Computed values

With r²SCAN, we obtain for a (201̄) slab of NiCa₃Ge₃ (space group C2/m) (non-spin-polarized) a surface energy of 0.57 J/m^2.
With r²SCAN, we obtain for the (112) surface of W2B (space group I4/mcm) a surface energy of 3.55 J/m^2.
With r²SCAN, we obtain for the (110) surface of Pt7Cu (space group Fm-3m) a surface energy of 1.98 J/m^2.
Calculations on a (001) slab of Sb₃AsTe₆ (space group P2₁/m) with r2SCAN+rVV10 yield a surface energy of 0.23 J/m^2.
With r²SCAN, we obtain for the (100) surface of Sr5Al6 (space group C2/m) (remark: perhaps lowered by a distortion) a surface energy of 0.37 J/m^2.
With r2SCAN+rVV10, we obtain for the (0001) surface of SbAsTeSe2 (space group R3m) a surface energy of 0.19 J/m^2.
With r²SCAN, we obtain for the (010) surface of BaTi2O5 (space group Pnma) a surface energy of 0.84 J/m^2.
With r²SCAN, we obtain for the (310) surface of Zr4CuAl (space group I422) a surface energy of 1.90 J/m^2.
Calculations on a (150) slab of Ga₃Pt₄La₂ (space group Cmce) with r²SCAN yield a surface energy of 1.12 J/m^2.
Calculations on a (401) slab of In₂ZnAg₂S₅ (space group C222₁) with r²SCAN yield a surface energy of 0.46 J/m^2.
Calculations on a (303̄1) slab of TaBaS₃ (space group P6₃/mmc) with r²SCAN yield a surface energy of 0.43 J/m^2.
With r²SCAN, we obtain for a (112) slab of Ag₂Sr₅O₈ (space group I4/mmm) a surface energy of 0.94 J/m^2.
With r²SCAN, we obtain for a (201) slab of ThTb₃N₄ (space group Cmmm) a surface energy of 1.08 J/m^2.
Calculations on the (112) surface of Fe8Co2Si (space group C2/m) with r²SCAN yield a surface energy of 2.59 J/m^2.
Calculations on the (110) surface of LiZrIn6 (space group P4/mmm) with r²SCAN yield a surface energy of 0.73 J/m^2.
With r²SCAN, we obtain for a (010) slab of CuYBaSe₃ (space group Cmcm) a surface energy of 0.59 J/m^2.